Calculations on the gas-phase reaction [Cu(NMe2)]2 → 2 Cu(NMe2) with CCSD(T)//PBE0-D3(BJ) (remark: not checked against measurements) yield a Δ$_{diss}$H(298 K) of 268.7 kJ mol⁻¹.
Calculations on SiHCl$_{3}$* dissociation into SiCl$_{3}$* and H* on the Si-terminated (112) surface of tetragonal MoSi$_{2}$ with 12.1 preadsorbed O atoms per nm² (periodic surface cell of 1.24 square nanometres) with harmonic transition-state theory on RPBE//rev-vdW-DF2 (remark: the surface itself rearranges; the layer rearranges into a lower form than its reference; the layer has a lower arrangement that the search missed; may include a further rebuilding of the surface; only an estimate, as no saddle converged) yield a lg(k$_{rev}$/s⁻¹) at 300 °C, site-normalised, unit coverages of -0.8.
Calculations on an O atom (of a hydroxyl; neighbours Zn at 1.92 Å (which has 4 O), Zn at 2.01 Å (4 O), In at 2.45 Å (6 O); H at 0.988 Å; 0.99 Å from the defect) at interstitial H (charge +1; as a hydroxyl; nearest metals Zn at 2.3 Å, Zn at 2.5 Å, Ga at 2.5 Å, In at 2.9 Å and Ga at 3.0 Å) in amorphous InGaZnO_x (In/Ga/Zn molar ratio 1/1/2) with r2SCAN (remark: not checked against measurements; a learned potential made the glass; without the cell's charged background, about 0.2 eV higher per unit of positive charge; with the core hole its sign may differ) yield an O 1s XPS binding energy shift (initial-state approximation) referenced to the mean of all O sites in the defect-free film of 0.48 eV and an O 1s BE shift (initial state only, same atom, defective minus pristine) of 0.83 eV.
With B2GP-PLYP-D3(BJ)//ωB97X-D3(BJ), we obtain for gas-phase O⁺ formation via e⁻ + BO → B + O⁺ + 2e⁻ (remark: not checked against measurements) a thermochemical onset at 0 K of 21.96 eV.
Calculations on an AbC BcA-stacked parallel HfS$_{2}$ bilayer (anion positions in capital letters, lowest atomic plane first) with optB86b-vdW (remark: not checked against measurements) yield a rigid-layer shear mode frequency of 10.0 1/cm and an interlayer breathing mode frequency in the rigid-layer approximation of 30.3 1/cm.
Calculations on a single N$_{2}$ molecule in an interstitial position in amorphous In$_{2}$O$_{3}$ (ε$_{F}$ at the CBM, chemical potential taken from N$_{2}$ gas) with HSE06 (relaxed in HSE06) (remark: a learned potential made the glass; not checked against measurements; without dispersion) yield a SD of E$_{f}$ over sites next to voids (q = 0) of 0.26 eV.
With r2SCAN+rVV10, we obtain for the P42/nmc polymorph of HfO$_{2}$ with an overall cation-site Y occupancy of 6.25%, a compensating O-site vacancy fraction of 1.56% and the dopants ordered to fill contiguous cation planes one at a time, perpendicular to the polar polymorph's c axis (Hf$_{30}$Y$_{2}$O$_{63}$ cell at its equilibrium lattice parameters) (remark: not checked against measurements) a short lattice constant of the pseudocubic cell of 5.071 Å, an intermediate pseudocubic lattice constant of 5.076 Å and a longest pseudocubic lattice constant of 5.156 Å.
With r2SCAN, we obtain for a Zn atom (bonded to 4 O at 1.94 to 2.08 Å) in a-InZnO (In:Zn = 1:3) (undefected host, quenched structure no. 1) (remark: such values missed their lab check; a learned potential made the glass) a QCC C_Q for Zn-67 of 29.8 MHz and a η$_{Q}$ of 0.66.
With RPBE//rev-vdW-DF2, we obtain for Al(CH3)2F adsorbed on Mo(110) (remark: the same calculation in rev-vdW-DF2 missed its lab check on binding energies; a pose with a barely broken bond is lower; some starts fell apart, so it may be short-lived) a ΔG$_{ads}$ (harmonic approximation, 200 °C, 10 Pa) of 0.53 eV, a ΔG$_{ads}$ (harmonic approximation, 300 °C, 10 Pa) of 0.81 eV and a ΔG$_{ads}$ (harmonic approximation, 400 °C, 10 Pa) of 1.09 eV.
Calculations on zinc substituting for tin in a free-standing black-phosphorus-like puckered SnS monolayer with dielectric-dependent range-separated hybrid r2SCAN (remark: the defect holds the carrier little better than the perfect sheet does; one charge is never the lowest in HSE06 (negative U); a charge is only barely stable; such values missed their lab check) yield an acceptor level (-1/0) above E$_{v}$ of 2.63 eV, an acceptor level (-1/0) below E$_{c}$ of 0.45 eV, a CTL (0/-1) w.r.t. vacuum of -3.04 eV, a double acceptor level (-2/-1) above E$_{v}$ of 2.63 eV, a double acceptor level (-2/-1) below E$_{c}$ of 0.45 eV and a CTL (-1/-2) w.r.t. vacuum of -3.04 eV.
Calculations on the gas-phase reaction InMe2(dmp) + HF → InMeF(dmp) + CH4 (dmp: 3-dimethylaminopropyl) with r2SCAN-D4//PBE0-D3(BJ) (remark: not checked against measurements) yield a heat of reaction at 298 K (ΔH, negative if exothermic) of -139.9 kJ mol⁻¹.
With PBEsol, we obtain for the Σ3 (331)/(5 5 11)[1-10] asymmetric tilt grain boundary in fcc Rh (remark: the same calculation in r2SCAN missed its lab check) an excess energy of the grain boundary per unit area of 0.728 J/m^2.
Calculations on the gas-phase reaction Rh(acac)(cod) → Rh(CH3)(cod) + CH3C(O)CHCO (acac: acetylacetonate, cod: 1,5-cyclooctadiene) with CCSD(T)//PBE0-D3(BJ) (remark: the same calculation in ωB97M-V missed its lab check on main-group barriers; the saddle lies below the separated products; a bond opens before this saddle, over an unknown barrier) yield a one-step enthalpy of activation, 298 K of 173.2 kJ mol⁻¹.
Calculations on CO$_{2}$ adsorbed on α-quartz SiO$_{2}$(0001) with 9.7 × 10¹⁴ geminal silanols per cm² (molecular adsorption, coverage 0.70 nm⁻²) with r2SCAN+rVV10 yield a deformation energy of the surface of 0.01 eV, a distortion energy of the adsorbate, E$_{dist}$,ads of 0.00 eV, an interaction energy between the distorted adsorbate and distorted surface of -0.27 eV, a nonlocal vdW term of the adsorption energy of -0.12 eV, a change in vibrational zero-point energy (ZPE) due to adsorption of 0.02 eV and a highest harmonic ν̃ of the adsorbate of 2412 1/cm.
Calculations on an O atom (bonded to 1 In and 3 Zn; 3.90 Å from the defect) at an O vacancy (charge +2; the missing O was bonded to 1 In, 1 Ga and 2 Zn; nearest metals Zn at 1.9 Å, Ga at 2.0 Å, In at 2.0 Å, Zn at 2.7 Å and Zn at 3.7 Å) in amorphous InGaZnO_x (In/Ga/Zn molar ratio 2/1/1) with r2SCAN (remark: not checked against measurements; a learned potential made the glass; includes a lasting rearrangement of the glass; without the cell's charged background, about 0.2 eV higher per unit of positive charge; with the core hole its sign may differ) yield an O 1s XPS binding energy shift (initial-state approximation) referenced to the mean of all O sites in the defect-free film of 0.10 eV and an O 1s BE shift (initial state only, same atom, defective minus pristine) of -0.07 eV.
With r2SCAN+rVV10, we obtain for a gain peak (mostly the N-H stretch of hydrogen-bonded NH bonded to two Si) in the infrared difference spectrum (after less before, reacting groups only, field normal to the surface, 20 cm-1 line width) of the step Mo(CO)6 → Mo(CO)5* + CO on β-Si$_{3}$N$_{4}$(0001) with NH$_{2}$ and NH coverages of 6.0 and 6.0 nm⁻² (slab model with a cell area of 1.5 nm²) (remark: such values missed their lab check in r2SCAN+rVV10; the product may have lower forms) a band position (harmonic approximation) of 3473 1/cm.